Computed values

InGaZnO4 quenched into the amorphous state at 3 K ps⁻¹, In atom (bonded to 5 O; 3.43 Å from the defect) at interstitial H (charge +1; as a hydroxyl; nearest metals Ga at 2.5 Å, Ga at 2.5 Å, In at 2.7 Å, In at 2.7 Å and In at 3.0 Å)
functional: r2SCAN
remark: not checked against measurements; a learned potential made the glass; without the cell's charged background, about 0.2 eV higher per unit of positive charge; with the core hole its sign may differ
initial-state In 1s binding-energy shift (relative to its element's mean in the defect-free film): 0.56 eV
initial-state In 1s binding-energy shift (relative to the same atom without the defect): 0.10 eV